Computed values

When Sr2Cl2BrI (space group R3m, no. 160) (+1.2% isotropic strain within the (0001) plane) is calculated with GGA-PBE, the volume is 35.7 Å3/atom.

We ran PBE+D3(BJ) on zincblende GaAs (space group F-43m, no. 216) and found that its polycrystalline Poisson's ratio ν (Hill average) is 0.252, its Vickers hardness (empirical model) is 6.241 GPa, its longitudinal sound velocity v_l (polycrystalline) is 4.901 km/s, its transverse elastic wave velocity in the polycrystal is 2.824 km/s and its Debye temperature Θ_D from the average sound velocity is 327.5 K. When it is measured, the Poisson's ratio is 0.24, the Knoop hardness is 750 kgf/mm², or 7.35 GPa (cubic, 298 K), the longitudinal speed of sound is 5150 m/s, the transverse speed of sound is 3.35 km/s (300 K) and the Debye temperature is 346 K (zincblende, from elastic constants).

When AlInPAs (space group Pm, no. 6) (uniaxial strain ∥ [010]: -1.5%) is calculated with r²SCAN (remark: doubtful), the average electron effective mass is 0.34 mₑ.

When AlLuO3 (space group R3m, no. 160) is calculated with MACE-MPA-0 (machine-learned potential), the volume is 11.4 Å3/atom.

We ran r²SCAN on Ag2Cu2PI (space group P4mm) and found that its average DOS within approximately ±0.2 eV of the Fermi level is 0.125 states/eV per atom.

We ran MACE-MPA-0 (machine-learned potential) on tetragonal MnCuAs (+3% (001) biaxial strain, out-of-plane dimension fixed) and found that its strain-induced change in total energy is 9.671 meV atom⁻¹ and its average in-plane stress (σ_xx + σ_yy)/2 (tensile > 0) is 3.375 GPa.

We ran WC on cubic double perovskite WCrSr2O6 and found that its average DOS within approximately ±0.2 eV of the Fermi level is 0.148 states/eV per atom, its spin polarisation in the vicinity of the Fermi level is -100 % and its largest on-site spin moment is 2.207 Bohr magnetons.

When Sn2RbKI6 (space group P4/mmm, no. 123) is calculated with GGA-PBEsol (remark: doubtful: the gap is so narrow that the bands may be crossed or inverted), the calculated E_g^dir is 0.113 eV.

We ran GGA-PBE on laurite (RuS2) (uniaxial strain ∥ [111]: -3%) and found that its strain-induced change in total energy is 10.66 meV atom⁻¹ and its uniaxial stress (+ tensile, − compressive) is -7.402 GPa.

We ran r2SCAN+D3(BJ) on W2SSe2Te (space group P3m1, no. 156) and found that its E_f is -0.53 eV per atom.

When a two-dimensional structure of CdF2 (ε = +3.2% along the shortest lattice translation, zero transverse strain) is calculated with RPBE (remark: doubtful), the directional harmonic mean hole mass ⟨1/m_h*⟩⁻¹ is 4.059 mₑ.

We ran r2SCAN+rVV10 on PAsO4 (space group Pnma, no. 62) (-2.4% (001) biaxial strain, out-of-plane dimension fixed) and found that its average electron effective mass is 1.13 mₑ.